First-principles data

* low-density a-InGaZnO4 model with ρ = 5.53 g·cm⁻³, O atom (bonded to 3 Ga; 2.83 Å from the defect) at an O vacancy (charge 0; the missing O was bonded to 1 In, 1 Ga and 1 Zn; nearest metals Zn at 2.2 Å, In at 2.2 Å, Ga at 2.6 Å, Zn at 3.2 Å and Zn at 3.3 Å): r²SCAN (remark: not checked against measurements; a learned potential made the glass; it may ionize in a larger cell; with the core hole its sign may differ) initial-state O 1s core-level binding energy shift relative to the O average in the defect-free film 0.31 eV, defect-induced initial-state shift in the O 1s binding energy of the same atom -0.09 eV